Simulation summary

We ran HSE on FeGeIrO6 (space group P-31c) and found that its maximum magnitude of the atomic-sphere moment μ(Fe) is 4.09 μ_B and its maximum magnitude of the atomic-sphere moment μ(Ir) is 0.82 μ_B.
We ran HSE on C₁₂H₂₈Cl₂CuN₄O₂ (space group P1̄) and found that its maximum magnitude of the atomic-sphere moment μ(Cu) is 0.68 μ_B.
We ran HSE on MgIr3(SO4)6 (space group R3) and found that its maximum magnitude of the atomic-sphere moment μ(Ir) is 0.46 μ_B.
We ran HSE on SrMn₂O₄ (space group Pbcm) and found that its maximum magnitude of the atomic-sphere moment μ(Mn) is 3.28 μ_B.
When LiCl₂F₈ (space group C2/c) is calculated with HSE, the maximum magnitude of the atomic-sphere moment μ(F) is 0.12 μ_B and the maximum magnitude of the atomic-sphere moment μ(Cl) is 0.10 μ_B.
When NaPbN (space group P1̄) is calculated with HSE, the maximum magnitude of the atomic-sphere moment μ(N) is 0.15 μ_B.
We ran HSE on CdNiCl₄ (space group C2/m) and found that its maximum magnitude of the atomic-sphere moment μ(Ni) is 1.70 μ_B.
When Sr2ZnNbO6 (space group C2/m) is calculated with HSE, the maximum magnitude of the atomic-sphere moment μ(O) is 0.16 μ_B and the maximum magnitude of the atomic-sphere moment μ(Zn) is 0.13 μ_B.
When BaErMn₂O₅ (space group P4/nmm) is calculated with HSE (remark: 4f moments left out), the maximum magnitude of the atomic-sphere moment μ(Mn) is 3.94 μ_B.
We ran HSE on Ca₉Y₃Co₄O₂₄ (space group P1) and found that its maximum magnitude of the atomic-sphere moment μ(Co) is 1.77 μ_B and its maximum magnitude of the atomic-sphere moment μ(O) is 0.43 μ_B.
When KPtH2Cl8 (space group P-1) is calculated with HSE, the maximum magnitude of the atomic-sphere moment μ(Cl) is 0.35 μ_B.
When KUBr₅ (space group C2/c) is calculated with HSE, the maximum magnitude of the atomic-sphere moment μ(U) is 1.94 μ_B.